Task: estimate the r2SCAN on r2SCAN+rVV10 geometries result for a Cl atom (bonded to Si of the surface) of reacted SiCl4 (split into Cl3Si (on O) and Cl (on Si)) on amorphous SiO2 after drying, with 1.4 free OH/nm² and exposed, strained Si centers (θ = 0.69 nm⁻²) (remark: one small patch, and a learned potential made the glass; the surface is metastable, as it has a lower form; other products may be lower).
Answer: Bader charge on Cl in the ground state -0.76 e, Bader atomic charge q(Cl) in the core-hole final state, hole charge counted 0.05 e and number of electrons gained by the adsorbate on core-hole formation from Bader analysis, which overestimates the charge transfer 0.18

Task: estimate the r2SCAN on r2SCAN+rVV10 geometries result for a Cl atom (bonded to Al, and to Al of the surface) of intact adsorbed AlMe2Cl on clean α-Al2O3(0001) surface (θ = 0.73 nm⁻²).
Answer: Bader charge on Cl in the ground state -0.83 e, Bader atomic charge q(Cl) in the core-hole final state, hole charge counted -0.02 e and number of electrons gained by the adsorbate on core-hole formation from Bader analysis, which overestimates the charge transfer 0.16